Simulation summary

MoH2* + H* -> MoH* + H2* on Mo (111) by rev-vdW-DF2 (remark: this method puts whole depositions too far uphill) => reaction energy (each species adsorbed separately) 1.05 eV
methylated amorphous SiO2 with 2.8 Si-CH3/nm² and 1.4 OH/nm² (model of SiOCH), reaction Hacac → acac* + H* (by O-H scission, opening one of the surface's Si-O bonds; Hacac = acetylacetone (enol)), 1.45 nm² of surface per supercell by rev-vdW-DF2//r2SCAN+rVV10 (remark: not checked against measurements; one patch of a glass that a learned potential made; the slab may have a lower form) => reaction energy (from the separated reactants to the adsorbed products) -0.82 eV
bare Ru(0001) slab, reaction Ta(NtBu)(NMe2)3 → Ta(NtBu)(NMe2)2* + NMe2* (Ta(NtBu)(NMe2)3 = (tert-butylimido)tris(dimethylamido)tantalum) at a full inhibitor layer of (dimethylamino)trimethylsilane (bound by SiMe3(NMe2) → SiC5H14N* + ½ H2; 1.9 per nm²), 1.57 nm² of surface per supercell by rev-vdW-DF2//r2SCAN+rVV10 (remark: not checked against measurements; the inhibitors move aside, over an unknown barrier) => reaction energy (from the separated reactants to the adsorbed products) 1.52 eV
reaction of Ti(N(CH3)2)(NH)* with H* to form Ti(NH)* and HN(CH3)2* on N/Ti-terminated TiN(100) by optB88-vdW//rev-vdW-DF2 (remark: this method puts whole depositions too far uphill) => reaction energy (each species adsorbed separately) 1.03 eV